DFT results

Calculations on monoclinic SrLaYF8 in C2, No. 5 with SCAN+rVV10 (remark: doubtful: it includes the strain energy of another functional's geometry) yield a SrY2F8–SrLa2F8 mixing energy (C2/m endmembers as reference) of 9.168 meV per atom.